When rutile TiO₂ with 1 Ti replaced by Te in a supercell of 8 formula units (stress-free, space group C2/m, the ideal rutile cell's axes a ≤ b) is calculated with LDA (remark: the same calculation in r2SCAN+rVV10 missed its lab check; functionals disagree on whether it's polar; undoped rutile TiO2 comes out much too soft), the soft-mode frequency along a is 83 cm-1, the soft-mode frequency along b is 83 cm-1 and the soft-mode frequency along c is 83 cm-1.